Q: What does HSE06 give for TiRh₇ [Fm3̄m, #225]?
A: The ΔHf is -0.40 eV atom⁻¹.

Task: estimate the PBEsol result for Cs₂CdS₂ [Ibam, #72] (under biaxial strain of +1.6% in the (010) plane).
Answer: cell volume per atom 34.4 A^3/atom

Q: What does r2SCAN give for VMoN [Imma, #74]?
A: The electron-phonon resistivity at 300 K is 39.6 micro-ohm cm.

Task: estimate the r2SCAN result for GeSi₈C [R3m, #160].
Answer: DOS near EF (about ±0.2 eV) 0.042 states/eV per atom

Q: What does MACE-MPA-0 (machine-learned potential) give for AgCuIn2Se2S2 [P1]?
A: The aggregate shear-wave velocity VS is 1.736 km/s and the elastic Debye temperature θD is 198.3 K.

Q: What does Stillinger-Weber (force field) give for Cd₂HgZn₃Te₆ [P3m1, #156]?
A: The polycrystalline shear modulus in the Voigt-Reuss-Hill approximation is 19.31 GPa, the polycrystalline Young's modulus (Hill) is 51.11 GPa, the elastic stiffness coefficient c11 is 81.37 GPa, the elastic stiffness coefficient c12 is 37.64 GPa, the elastic stiffness coefficient c13 is 31.54 GPa and the elastic stiffness coefficient c33 is 72.62 GPa.

Task: estimate the PBEsol result for ZrIr₂Ga [P4/mmm, #123].
Answer: DOS near EF (about ±0.2 eV) 0.343 states/eV per atom, polycrystalline shear modulus in the Voigt-Reuss-Hill approximation 79.95 GPa, polycrystalline Young's modulus (Hill) 214.8 GPa, elastic stiffness coefficient c11 306.1 GPa, elastic stiffness coefficient c12 189.6 GPa and elastic stiffness coefficient c13 176.9 GPa

Task: estimate the PBEsol result for Fr₄ZnAs₂ [R3̄m, #166].
Answer: cell volume per atom 45.4 A^3/atom

Task: estimate the SevenNet-0 (machine-learned potential) result for CdCu₂SnTe₃Se [Cm, #8].
Answer: compression modulus 45 GPa

Q: What does r2SCAN give for Nb₆IrSn [Pm3̄, #200] (remark: doubtful)?
A: The electron-phonon resistivity at 300 K is 132.0 micro-ohm cm.

Task: estimate the PBEsol result for ordered Ga₁.₅Al₀.₅AsN [Cmm2, #35].
Answer: cell volume per atom 16.2 A^3/atom

Task: estimate the r2SCAN result for SrZrSi₂O₇ [C2, #5] (+2% (001) biaxial strain, out-of-plane dimension fixed).
Answer: ⟨dNN⟩ 1.751 Å, shortest Zr nearest-neighbour distance 2.091 Å and maximum first-shell Zr–neighbour separation r_max 2.181 Å

Task: estimate the GLLB-SC result for BaPb₂S₃ [P3̄m1, #164].
Answer: average electron effective mass 0.30 m_e

Q: What does PBEsol give for Sn2O3 [P21/c] (-2.25% biaxial strain in the (001) plane) (remark: without LO-TO splitting)?
A: The highest-frequency Γ mode without LO–TO splitting is 638 1/cm.

Task: estimate the HSE06 result for Ni₂CuIn [P4/mmm, #123].
Answer: compression modulus 146 GPa

Q: What does LDA give for SrIrFeGe₂ [I4̄m2, #119]?
A: The magnetic moment per atom is 0.18 μ_B/atom.

Task: estimate the PBEsol result for SrAl2Y [Fm-3m].
Answer: elastic stiffness coefficient c44 54.15 GPa, intraband plasma frequency ωp (isotropic average) 4.262 eV, ρ0λ averaged over transport directions 14.93 10⁻¹⁶ Ω m², Voigt-Reuss-Hill Poisson ratio ν_VRH 0.240, speed of sound (longitudinal, polycrystalline) 4.872 km/s and aggregate shear-wave velocity VS 2.849 km/s

Q: What does TM give for RbNaPtC2 [P3m1]?
A: The average electron effective mass is 0.22 m_e.

Q: What does r2SCAN give for SrSnTe₂ [R3̄m, #166]?
A: The lowest zone-center optical phonon frequency (negative if imaginary) is 46.98 1/cm.

Q: What does r2SCAN give for ordered Mg₀.₅Zn₀.₅Se [R3̄m, #166] (remark: doubtful)?
A: The harmonic mean of the directional hole effective masses is 0.575 m_e.

Task: estimate the PBEsol+D3(BJ) result for beta-Mg₂Si (under biaxial strain of -2% in the (111) plane).
Answer: strain energy 7.989 meV/atom and half-trace of the in-plane stress tensor (compression negative) -3.198 GPa

Task: estimate the HSE06 result for Nb₂Ru [P3̄m1, #164].
Answer: cell volume per atom 16.1 A^3/atom

Q: What does HISS give for Hg₇Se₄Te₃ [R3m, #160]?
A: The calculated band-gap energy is 0.00 eV.

Q: What does r2SCAN give for CsRb₂InBr₄ [P2/m, #10]?
A: The average electron effective mass is 0.64 m_e.

Q: What does r2SCAN+SOC give for MoPt [Pmma, #51] (+1.2% [010]/[001] shear strain)?
A: The calculated band-gap energy is 0.00 eV.

Q: What does PET-OMAD-S (machine-learned potential) give for AlLa [Pm3̄m, #221]?
A: The cell volume per atom is 26.0 A^3/atom.

Q: What does PBEsol give for Ti₂PtPd [Cmmm, #65]?
A: The DOS near EF (about ±0.2 eV) is 1.070 states/eV per atom, the ⟨vF⟩ is 3.863 10⁵ m/s, the polycrystalline shear modulus in the Voigt-Reuss-Hill approximation is 79.05 GPa, the polycrystalline Young's modulus (Hill) is 209.4 GPa, the Voigt-Reuss-Hill Poisson ratio ν_VRH is 0.325 and the speed of sound (longitudinal, polycrystalline) is 5.249 km/s.

Task: estimate the r2SCAN result for InGeSbTe₃ [P3m1, #156] (fixed InGeGaTe₃ cell).
Answer: DOS near EF (about ±0.2 eV) 0.165 states/eV per atom, intraband plasma frequency ωp (isotropic average) 2.205 eV, basal-plane Drude plasma energy ħω_p 2.300 eV, unscreened plasma frequency along c 2.000 eV, ρ0λ averaged over transport directions 72.89 10⁻¹⁶ Ω m² and product of resistivity and electron mean free path in the ab plane 65.59 10⁻¹⁶ Ω m²

Q: What does PBEsol give for SrZn2Al2 [Fmmm]?
A: The calculated band-gap energy is 0.00 eV.

Task: estimate the LDA+SOC result for Ta₂Ti₂MoP₅ [P6̄m2, #187].
Answer: calculated band-gap energy 0.00 eV

Task: estimate the SevenNet-0 (machine-learned potential) result for LiAs₃O₈ [C2/m, #12] (remark: without LO-TO splitting).
Answer: highest-frequency Γ mode without LO–TO splitting 950 1/cm

Task: estimate the r2SCAN-L result for La2PtAl3 [R-3m] (at 2 GPa).
Answer: cell volume per atom 20.7 A^3/atom